Simulation summary

compound  case  theory  remark  result
amorphous Si3N4 with 4.3 NH2 and 4.3 NH per nm²  reaction N-H* + MoO2Cl2 → N-MoO2Cl* + HCl at a full inhibitor layer of dichlorodimethylsilane (bound by SiMe2Cl2 + H* → SiC2H6Cl* + HCl; 2.6 per nm²), 1.16 nm² cell, gas at 10 Pa  transition-state theory on r2SCAN+rVV10  not checked against measurements; its edge-sharing tetrahedra may be unusually reactive; one patch of a glass that a learned potential made; the slab has a lower form; with estimated vibrations  log10 of the net rate per site in s⁻¹, ignoring competing reactions (250 °C) -5.9; log10 of the net rate per site in s⁻¹, ignoring competing reactions (400 °C) -4.9; log10 of the net rate per site in s⁻¹, ignoring competing reactions (550 °C) -4.3
bare Mo(110)  reaction MoCp2H2 → MoH(C5H5)2* + H* (MoCp2H2 = bis(cyclopentadienyl)dihydridomolybdenum) at a full inhibitor layer of (dimethylamino)trimethylsilane (bound by SiMe3(NMe2) → SiC5H14N* + ½ H2; 2.0 per nm²), less one molecule per cell,, 1.54 nm² cell, gas at 10 Pa  transition-state theory on r2SCAN+rVV10  not checked against measurements; from a constrained structure, not a true saddle; the true top may be higher; with estimated vibrations  log10 of the net rate per site in s⁻¹, ignoring competing reactions (150 °C) 4.2; log10 of the net rate per site in s⁻¹, ignoring competing reactions (250 °C) 4.2; log10 of the net rate per site in s⁻¹, ignoring competing reactions (350 °C) 4.1
(0001) surface of wurtzite CoO bearing 5.7 bridging OH groups per square nanometre, representing cobalt native oxide  reaction [C2H3O2]* + Ru(EtCp)2 → EtCp* + [C2H3O2]Ru(EtCp)* (Ru(EtCp)2 = bis(ethylcyclopentadienyl)ruthenium) at a full inhibitor layer of acetic acid (bound by AcOH + OH* → C2H3O2* + H2O; 5.7 per nm²), 1.40 nm² cell, gas at 10 Pa  transition-state theory on r2SCAN+rVV10  not checked against measurements; from a constrained structure, not a true saddle; the final products' energy is unknown; with estimated vibrations  log10 of the net rate per site in s⁻¹, ignoring competing reactions (150 °C) -46.7; log10 of the net rate per site in s⁻¹, ignoring competing reactions (250 °C) -38.0; log10 of the net rate per site in s⁻¹, ignoring competing reactions (350 °C) -32.1
a-SiO2 (4.1 OH/nm²)  reaction O-H* + Ru(tmm)(CO)3 → O-Ru(CO)3(tmm·H)* (Ru(tmm)(CO)3 = tricarbonyl(trimethylenemethane)ruthenium) at a full inhibitor layer of pivalic acid (bound by tBuCOOH + OH* → C5H9O2* + H2O; 2.8 per nm²), 1.45 nm² cell, gas at 10 Pa  transition-state theory on optB88-vdW//r2SCAN+rVV10  not checked against measurements; one patch of a glass that a learned potential made; the product can fall back, so it assumes a further step that takes 1 s; the slab has a lower form; with estimated vibrations  log10 of the net rate per site in s⁻¹, ignoring competing reactions (150 °C) -17.7; log10 of the net rate per site in s⁻¹, ignoring competing reactions (250 °C) -16.6; log10 of the net rate per site in s⁻¹, ignoring competing reactions (350 °C) -16.2
amorphous WO3 with 4.1 OH per nm² (a model of tungsten's native oxide)  reaction O-H* + MoCl5 → O-MoCl4* + HCl at a full inhibitor layer of butanethiol (bound by BuSH + OH* → C4H9S* + H2O; 4.1 per nm²), less one molecule per cell,, 1.46 nm² cell, gas at 10 Pa  transition-state theory on rev-vdW-DF2//r2SCAN+rVV10  not checked against measurements; a structure isn't fully relaxed; from a constrained structure, not a true saddle; one patch of a glass that a learned potential made; the constraint may raise the top; the true top may be higher; with estimated vibrations  log10 of the net rate per site in s⁻¹, ignoring competing reactions (250 °C) -7.3; log10 of the net rate per site in s⁻¹, ignoring competing reactions (400 °C) -5.8; log10 of the net rate per site in s⁻¹, ignoring competing reactions (550 °C) -4.7
clean (111) surface of copper  reaction Ru(tmm)(CO)3 → Ru(tmm)(CO)2* + CO* (Ru(tmm)(CO)3 = tricarbonyl(trimethylenemethane)ruthenium) at a full inhibitor layer of iodoethane (bound by EtI → C2H5* + I*; 2.7 per nm²), 1.48 nm² cell, gas at 10 Pa  transition-state theory on r2SCAN+rVV10  not checked against measurements; from a constrained structure, not a true saddle; the product can fall back, so it assumes a further step that takes 1 s; with estimated vibrations  log10 of the net rate per site in s⁻¹, ignoring competing reactions (150 °C) -13.5; log10 of the net rate per site in s⁻¹, ignoring competing reactions (250 °C) -13.4; log10 of the net rate per site in s⁻¹, ignoring competing reactions (350 °C) -13.4
clean (110) surface of tungsten  reaction MoCl5 → MoCl4* + Cl* at a full inhibitor layer of HCOOH (bound by HCOOH → CHO2* + ½ H2; 7.4 per nm²), 1.48 nm² cell, gas at 10 Pa  transition-state theory on optB88-vdW//r2SCAN+rVV10  not checked against measurements; from a constrained structure, not a true saddle; the inhibitors move aside, over an unknown barrier; the product can fall back, so it assumes a further step that takes 1 s; the top may be a constrained point on the way into the layer; with estimated vibrations  log10 of the net rate per site in s⁻¹, ignoring competing reactions (250 °C) -6.0; log10 of the net rate per site in s⁻¹, ignoring competing reactions (400 °C) -5.3; log10 of the net rate per site in s⁻¹, ignoring competing reactions (550 °C) -6.8
bare Ru(0001)  reaction TiCl4 → TiCl3* + Cl* at a full inhibitor layer of acetic acid (bound by AcOH → C2H3O2* + ½ H2; 7.6 per nm²), 1.57 nm² cell, gas at 10 Pa  transition-state theory on rev-vdW-DF2//r2SCAN+rVV10  not checked against measurements; the adsorbed precursor is ionized, so this holds only at about one per cell; the inhibitors move aside, over an unknown barrier; the product can fall back, so it assumes a further step that takes 1 s; with estimated vibrations  log10 of the net rate per site in s⁻¹, ignoring competing reactions (150 °C) -23.0; log10 of the net rate per site in s⁻¹, ignoring competing reactions (250 °C) -21.0; log10 of the net rate per site in s⁻¹, ignoring competing reactions (350 °C) -19.6
a-HfO2 (6.7 OH/nm²)  reaction [C4H9S]* + MoCl5 → Cl* + [C4H9S]MoCl4 at a full inhibitor layer of butanethiol (bound by BuSH + OH* → C4H9S* + H2O; 3.3 per nm²), less one molecule per cell,, 1.19 nm² cell, gas at 10 Pa  transition-state theory on r2SCAN+rVV10  not checked against measurements; from a constrained structure, not a true saddle; in the adsorbed product the ligand only bridges to the surface; one patch of a glass that a learned potential made; the products lie above the transition state; with estimated vibrations  log10 of the net rate per site in s⁻¹, ignoring competing reactions (250 °C) 4.1; log10 of the net rate per site in s⁻¹, ignoring competing reactions (400 °C) 4.1; log10 of the net rate per site in s⁻¹, ignoring competing reactions (550 °C) 4.0
clean (0001) surface of cobalt  reaction [C5H14NSi]* + Hf(NMe2)4 → NMe2* + [C5H14NSi]Hf(NMe2)3* (Hf(NMe2)4 = tetrakis(dimethylamido)hafnium) at a full inhibitor layer of (dimethylamino)trimethylsilane (bound by SiMe3(NMe2) → SiC5H14N* + ½ H2; 2.0 per nm²), 1.47 nm² cell, gas at 10 Pa  transition-state theory on optB88-vdW//r2SCAN+rVV10  not checked against measurements; a structure isn't fully relaxed; from a constrained structure, not a true saddle; the final products' energy is unknown; with estimated vibrations  log10 of the net rate per site in s⁻¹, ignoring competing reactions (150 °C) -20.9; log10 of the net rate per site in s⁻¹, ignoring competing reactions (250 °C) -17.9; log10 of the net rate per site in s⁻¹, ignoring competing reactions (350 °C) -15.9
bare C54-TiSi2(001) slab  reaction [C4H7O]* + Ru(tmm)(CO)3 → [C4H7O]Ru(tmm)(CO)2* + CO (Ru(tmm)(CO)3 = tricarbonyl(trimethylenemethane)ruthenium) at a full inhibitor layer of butanal (bound by butanal → C4H7O* + H*; 3.8 per nm²), 1.57 nm² cell, gas at 10 Pa  transition-state theory on rev-vdW-DF2//r2SCAN+rVV10  not checked against measurements; from a constrained structure, not a true saddle; the constraint may raise the top; the slab has a lower form; with estimated vibrations  log10 of the net rate per site in s⁻¹, ignoring competing reactions (150 °C) -24.9; log10 of the net rate per site in s⁻¹, ignoring competing reactions (250 °C) -20.6; log10 of the net rate per site in s⁻¹, ignoring competing reactions (350 °C) -17.6
a-Ta2O5 (4.7 OH/nm²)  reaction O-H* + MoO2Cl2 → O-MoO2Cl* + HCl at a full inhibitor layer of acetic acid (bound by AcOH + OH* → C2H3O2* + H2O; 3.9 per nm²), less one molecule per cell,, 1.27 nm² cell, gas at 10 Pa  transition-state theory on ωB97M-V//r2SCAN+rVV10  not checked against measurements; from a constrained structure, not a true saddle; one patch of a glass that a learned potential made; other bonds change too; the slab has a lower form; with estimated vibrations  log10 of the net rate per site in s⁻¹, ignoring competing reactions (250 °C) -0.6; log10 of the net rate per site in s⁻¹, ignoring competing reactions (400 °C) 1.1; log10 of the net rate per site in s⁻¹, ignoring competing reactions (550 °C) 0.7
a-Al2O3 (7.2 OH/nm²)  reaction Mo(C6H6)2 → Mo(C6H6)* + C6H6 at a full inhibitor layer of bis(dimethylamino)dimethylsilane (bound by SiMe2(NMe2)2 + H* → SiC4H12N* + C2H7N; 1.8 per nm²), 1.11 nm² cell, gas at 10 Pa  transition-state theory on rev-vdW-DF2//r2SCAN+rVV10  not checked against measurements; a structure isn't fully relaxed; from a constrained structure, not a true saddle; one patch of a glass that a learned potential made; the slab has a lower form; with estimated vibrations  log10 of the net rate per site in s⁻¹, ignoring competing reactions (150 °C) -23.3; log10 of the net rate per site in s⁻¹, ignoring competing reactions (250 °C) -18.2; log10 of the net rate per site in s⁻¹, ignoring competing reactions (350 °C) -14.7
OH-terminated a-MoO3 (4.1 OH/nm²) as a model for molybdenum native oxide  reaction [C6H6N]* + HfCl4 → Cl* + [C6H6N]HfCl3 at a full inhibitor layer of aniline (bound by aniline + OH* → C6H6N* + H2O; 2.7 per nm²), less one molecule per cell,, 1.46 nm² cell, gas at 10 Pa  transition-state theory on optB88-vdW//r2SCAN+rVV10  not checked against measurements; a structure isn't fully relaxed; no saddle was found; one patch of a glass that a learned potential made; the products lie above the transition state; with estimated vibrations  log10 of the net rate per site in s⁻¹, ignoring competing reactions (150 °C) -10.6; log10 of the net rate per site in s⁻¹, ignoring competing reactions (250 °C) -5.3; log10 of the net rate per site in s⁻¹, ignoring competing reactions (350 °C) -3.4
clean (111) surface of platinum  reaction Ru(dmbd)(CO)3 → Ru(CO)3* + dmbd* (Ru(dmbd)(CO)3 = tricarbonyl(2,3-dimethylbutadiene)ruthenium), 1.07 nm² cell, gas at 10 Pa  transition-state theory on r2SCAN+rVV10  this method missed its lab check on sticking probabilities; its electronic state is in doubt; no saddle was found; the adsorbed molecule has a nearly broken bond; the product can fall back, so it assumes a further step that takes 1 s; with estimated vibrations  log10 of the net rate per site in s⁻¹, ignoring competing reactions (150 °C) -12.5; log10 of the net rate per site in s⁻¹, ignoring competing reactions (250 °C) -10.1; log10 of the net rate per site in s⁻¹, ignoring competing reactions (350 °C) -8.5; log10 of the net rate per site in s⁻¹, ignoring competing reactions (450 °C) -7.3
amorphous TiO2 with 4.1 OH per nm²  reaction O-H* + Hf(NMe2)4 → O-Hf(NMe2)3* + HNMe2 (Hf(NMe2)4 = tetrakis(dimethylamido)hafnium) at a full inhibitor layer of butylphosphonic acid (bound by BuPO3H2 + OH* → PC4H10O3* + H2O; 3.4 per nm²), 1.46 nm² cell, gas at 10 Pa  transition-state theory on rev-vdW-DF2//r2SCAN+rVV10  not checked against measurements; from a constrained structure, not a true saddle; one patch of a glass that a learned potential made; the final products' energy is unknown; with estimated vibrations  log10 of the net rate per site in s⁻¹, ignoring competing reactions (150 °C) -71.3; log10 of the net rate per site in s⁻¹, ignoring competing reactions (250 °C) -58.9; log10 of the net rate per site in s⁻¹, ignoring competing reactions (350 °C) -50.4